## cyclic C(CHC)CCCHCH adsorbed on the Ru(0001) surface
rev-vdW-DF2 results
q_ads (Bader): -1.18 e
work-function difference between the surface with and without the adsorbate, one adsorbate per 1.02 nm²: -0.61 eV
highest harmonic wavenumber of the adsorbate: 3120 cm^-1

## Ti(cyclo[CCHCHCHCH]) adsorbed on Si-terminated C49-TiSi2(021) (axes a < c < b)
rev-vdW-DF2 results
q_ads (Bader): -0.15 e
work-function difference between the surface with and without the adsorbate, one adsorbate per 1.36 nm²: -0.58 eV
highest harmonic wavenumber of the adsorbate: 3147 cm^-1

## O3 adsorbed on bare TiN(100), coverage 0.86 per nm², intact
r²SCAN+rVV10 results
remark: at best metastable, as a reacted form is lower in r2SCAN+rVV10
adsorbate net charge from Bader analysis: -1.21 e
ΔWF on adsorption: 1.06 eV

## CF4 on an initially clean (111) surface of CoSi2, topmost layers Si-Co-Si, adsorbed as the whole molecule, 0.91 per square nanometre
r²SCAN+rVV10 results
adsorbate net charge from Bader analysis: -0.03 e
ΔWF on adsorption: -0.04 eV

## EtI adsorbed on hydroxylated α-Al2O3(0001), with 15.3 bridging OH per nm², adsorbed as the whole molecule, 0.73 per square nanometre
r²SCAN+rVV10 results
adsorbate net charge from Bader analysis: 0.02 e
adsorption-induced vacuum level shift: 0.09 eV

## Si-terminated MoSi2(10-11) slab (hexagonal bulk structure) with SiBrI2 adsorbed
rev-vdW-DF2 results
remark: the surface itself rearranges
q_ads (Bader): -0.31 e
work-function difference between the surface with and without the adsorbate, one adsorbate per 1.07 nm²: -0.28 eV
highest harmonic wavenumber of the adsorbate: 406 cm^-1

## AlH(CH3)2 on the Al-terminated CuAl2(001) slab (θ phase, initial Cu adatom density 21.9 per nm²), surface cell area 1.46 nm²
rev-vdW-DF2 results
remark: the surface itself rearranges; the layer rearranges into a lower form than its reference; it may split as it lands; the layer has a lower arrangement that the search missed; the layer is metastable
q_ads (Bader): 0.21 e
adsorption-induced work function shift Δφ: -0.32 eV
highest harmonic wavenumber of the adsorbate: 3014 cm^-1

## CF2 adsorbed on bare Rh(111), coverage 1.01 per nm², intact
r²SCAN+rVV10 results
adsorbate net charge from Bader analysis: -0.33 e
ΔWF on adsorption: 0.20 eV